Computed values

formula & space group & system & method & remark & result \\
\hline
AuIn$_2$ & Fm-3m & -3% biaxial strain in the (001) plane, other dimensions held & PBEsol+D3(BJ) & doubtful & energy relative to the unstrained cell 27.34 meV/atom \\
CrB-type CaSi & - & -0.8% biaxial strain in the (001) plane & PET-OMAD-S (machine-learned potential) & - & energy relative to the unstrained cell 0.976 meV/atom; mean in-plane stress, positive in tension -0.875 GPa \\